Calculated properties

GGA-PBEsol run on monoclinic Rh₂Al₉ intermetallic (P2₁/c) finished: shortest interatomic contact = 2.445 Å
GGA-PBEsol run on Pd2PtCo3O6 (C2/m) finished: shortest interatomic contact = 1.881 Å
GGA-PBEsol run on HfZrO4 (P21/m) finished: shortest interatomic contact = 2.057 Å
GGA-PBEsol run on monoclinic zirconium titanate (C2) finished: shortest interatomic contact = 1.888 Å
GGA-PBE run on rutile germanium dioxide (001) (P4₂/mnm), slab thickness = 10.2 Å (remark: doubtful) finished: shortest interatomic contact = 1.812 Å
LDA run on TaVF (Cm) finished: shortest interatomic contact = 2.031 Å
GGA-PBEsol run on In4O3Te3 (Cm) finished: shortest interatomic contact = 2.087 Å
r²SCAN run on Hf6CN5 (C2/m) finished: shortest interatomic contact = 2.226 Å
GGA-PBE run on monoclinic hafnium zirconium silicide HfZrSi₂ (P2₁/m) finished: shortest interatomic contact = 2.471 Å
GGA-PBE run on monoclinic AlBN₂ (Cm) finished: shortest interatomic contact = 1.493 Å
GGA-PBEsol run on monoclinic Ag₂AlGaAs₂I₂ (C2) finished: shortest interatomic contact = 2.363 Å
GGA-PBEsol run on VPtNi (C2/c) finished: shortest interatomic contact = 2.576 Å
GGA-PBE run on MgBe3O4 (Cm) finished: shortest interatomic contact = 1.610 Å
GGA-PBEsol run on monoclinic cesium palladium nickel antimonide Cs₄PdNiSb₄ (C2/m) finished: shortest interatomic contact = 2.506 Å
GGA-PBE run on monoclinic Pb₆SSe₅ (C2/m) finished: shortest interatomic contact = 3.036 Å
GGA-PBEsol run on monoclinic tantalum niobium oxide TaNbO₅ (P2₁/m) finished: shortest interatomic contact = 1.793 Å